Compound	Case	Theory	Remark	Result
amorphous Al₂O₃ surface with an OH density of 7.2 nm⁻²	reaction OH* + HCOOH → O2CH* + H2O, cell footprint 1.11 nm², gas pressure set to 10 Pa	transition-state theory on HSE06-D3(BJ)//r2SCAN+rVV10	not checked against measurements; one patch of a glass that a learned potential made; other bonds change too; the slab has a lower form; with estimated vibrations	E_a,des of the gaseous product at 250 °C (Arrhenius) 0.92 eV; log10 of the desorption rate constant of the gaseous product in s⁻¹ at 250 °C 7.7
Si0.5Ge0.5(100), with OH on each dimer's Si and H on its Ge, on alternate sides of the row	reaction OH* + aniline → NHPh* + H2O, cell footprint 1.22 nm², gas pressure set to 10 Pa	transition-state theory on rev-vdW-DF2//r2SCAN+rVV10	not checked against measurements; one random arrangement of the alloy; with estimated vibrations	E_a,des of the gaseous product at 250 °C (Arrhenius) 0.54 eV; log10 of the desorption rate constant of the gaseous product in s⁻¹ at 250 °C 11.2
amorphous HfO₂ surface with an OH density of 6.7 nm⁻²	reaction [C2H3O2]* + Ru(tmm)(CO)3 → [C2H3O2]Ru(tmm)(CO)2* + CO (Ru(tmm)(CO)3 = tricarbonyl(trimethylenemethane)ruthenium) at a full inhibitor layer of acetic acid (bound by AcOH + OH* → C2H3O2* + H2O; 6.7 per nm²), cell footprint 1.19 nm², gas pressure set to 10 Pa	transition-state theory on r2SCAN+rVV10	not checked against measurements; one patch of a glass that a learned potential made; with estimated vibrations	E_a,des of the gaseous product at 250 °C (Arrhenius) 0.20 eV; log10 of the prefactor of desorption of the gaseous product in s⁻¹ at 250 °C 13.9; log10 of the desorption rate constant of the gaseous product in s⁻¹ at 250 °C 11.9
methylated amorphous SiO2 (a model of SiOCH), with 2.8 Si-CH3 and 1.4 OH per nm²	reaction O-H* + CoCp(CO)2 → O-Co(CO)2* + CpH (CoCp(CO)2 = dicarbonyl(cyclopentadienyl)cobalt), 1.45 nm² cell, gas at 10 Pa	transition-state theory on rev-vdW-DF2//r2SCAN+rVV10	not checked against measurements; a structure isn't fully relaxed; one patch of a glass that a learned potential made; the slab may have a lower form	E_a,des of the gaseous product at 250 °C (Arrhenius) 0.60 eV; log10 of the desorption rate constant of the gaseous product in s⁻¹ at 250 °C 11.5
hydroxylated monoclinic ZrO₂(1̄11) with 4.5 bridging OH nm⁻²	reaction C3H9OSi* + H2 → C3H10OSi + H* at a full inhibitor layer of (dimethylamino)trimethylsilane (bound by SiMe3(NMe2) + H* → SiC3H9* + C2H7N; 3.0 per nm²), cell footprint 1.33 nm², gas pressure set to 10 Pa	transition-state theory on ωB97M-V//r2SCAN+rVV10	r2SCAN+rVV10 missed its lab check on layers' densities and losses	E_a,des of the gaseous product at 250 °C (Arrhenius) 1.04 eV; log10 of the desorption rate constant of the gaseous product in s⁻¹ at 250 °C 8.0
Si(100)-(2×1), with one H on each dimer atom	reaction Si-H* + Hf(MeCp)2Me2 → Si-Hf(MeCp)2Me* + CH4 (Hf(MeCp)2Me2 = dimethylbis(methylcyclopentadienyl)hafnium), 1.18 nm² cell, gas at 10 Pa	transition-state theory on HSE06-D3(BJ)//r2SCAN+rVV10	not checked against measurements	E_a,des of the gaseous product at 250 °C (Arrhenius) 0.11 eV; log10 of the desorption rate constant of the gaseous product in s⁻¹ at 250 °C 11.3
amorphous TiO₂ surface with an OH density of 4.1 nm⁻²	reaction O-H* + HfCl4 → O-HfCl3* + HCl at a full inhibitor layer of butanethiol (bound by BuSH + OH* → C4H9S* + H2O; 2.7 per nm²), cell footprint 1.46 nm², gas pressure set to 10 Pa	transition-state theory on ωB97M-V//r2SCAN+rVV10	not checked against measurements; one patch of a glass that a learned potential made; with estimated vibrations	E_a,des of the gaseous product at 250 °C (Arrhenius) 0.54 eV; log10 of the desorption rate constant of the gaseous product in s⁻¹ at 250 °C 10.6
amorphous Si₃N₄ with 4.3 NH₂ and 4.3 NH per 100 Å² of surface	reaction NH2* + OctPO3H2 → C8H18O3P* + NH3 (OctPO3H2 = octylphosphonic acid), cell footprint 2.33 nm², gas pressure set to 10 Pa	transition-state theory on r2SCAN+rVV10	not checked against measurements; its edge-sharing tetrahedra may be unusually reactive; one patch of a glass that a learned potential made; other bonds change too; the slab has a lower form; with estimated vibrations	E_a,des of the gaseous product at 250 °C (Arrhenius) 0.82 eV; log10 of the prefactor of desorption of the gaseous product in s⁻¹ at 250 °C 16.3; log10 of the desorption rate constant of the gaseous product in s⁻¹ at 250 °C 8.4
Cu₂O(100) with a bridging OH density of 5.6 nm⁻², as a model of the native oxide on Cu	reaction O-H* + Hf(OtBu)4 → O-Hf(OtBu)3* + tBuOH (Hf(OtBu)4 = tetrakis(tert-butoxo)hafnium), cell footprint 1.43 nm², gas pressure set to 10 Pa	transition-state theory on r2SCAN+rVV10	not checked against measurements	E_a,des of the gaseous product at 250 °C (Arrhenius) 0.69 eV; log10 of the prefactor of desorption of the gaseous product in s⁻¹ at 250 °C 18.8; log10 of the desorption rate constant of the gaseous product in s⁻¹ at 250 °C 12.2
clean Cu(111)	reaction C5HF6O2* + H2O → Hhfac + OH* at a full inhibitor layer of hexafluoroacetylacetone (enol) (bound by Hhfac → C5HO2F6* + ½ H2; 2.7 per nm²), cell footprint 1.48 nm², gas pressure set to 10 Pa	transition-state theory on r2SCAN+rVV10	this method missed its lab check on layers' densities and losses	E_a,des of the gaseous product at 250 °C (Arrhenius) 0.68 eV; log10 of the prefactor of desorption of the gaseous product in s⁻¹ at 250 °C 19.6; log10 of the desorption rate constant of the gaseous product in s⁻¹ at 250 °C 13.0; log10 of the reactive sticking probability at 250 °C -6.3
GaN(0001) surface terminated by OH on three quarters of the top Ga and by H₂O on the remaining quarter	reaction OH* + BuSH → SBu* + H2O (BuSH = butanethiol), cell footprint 1.05 nm², gas pressure set to 10 Pa	transition-state theory on optB88-vdW//r2SCAN+rVV10	not checked against measurements; other bonds change too; the polar slab has an unscreened field; the slab has a lower form	E_a,des of the gaseous product at 250 °C (Arrhenius) 0.46 eV; log10 of the desorption rate constant of the gaseous product in s⁻¹ at 250 °C 12.1
OH-terminated hexagonal La₂O₃(0001) at a coverage of 10.0 OH nm⁻²	reaction O-H* + SiMe3(NMe2) → O-SiMe3* + HNMe2 (SiMe3(NMe2) = (dimethylamino)trimethylsilane), cell footprint 1.20 nm², gas pressure set to 10 Pa	transition-state theory on rev-vdW-DF2//r2SCAN+rVV10	not checked against measurements; the slab has a lower form; the surface has many forms, and lower ones may exist	E_a,des of the gaseous product at 250 °C (Arrhenius) 0.51 eV; log10 of the desorption rate constant of the gaseous product in s⁻¹ at 250 °C 11.4